the gas-phase dissociation IrHCl → IrH + Cl
functional: r²SCAN-D4//ωB97X-D3(BJ)
remark: not checked against measurements
BDE at 0 K: 3.48 eV